RuCaBa2O6(1 1 0) slab (space group Fm-3m), 8.8-Å-thick slab by HSE06 (remark: not the ground state; doubtful: the run may have ended in a false, metastable or unconverged electronic or spin state) → WF 4.90 eV
Zn2Ag4Ca(1 0 0) slab (space group I4/mmm), 10.4-Å-thick slab by HSE06 → WF 3.88 eV
CoMnS2 (space group P-4m2), two-dimensional (2D) nanosheet, thickness 1 layer by r2SCAN+D3(BJ) → WF 4.99 eV
YPd2Sb, (11-20) film, about 11 Å thick (on the ordered crystal's own axes) by SG4 → WF 3.98 eV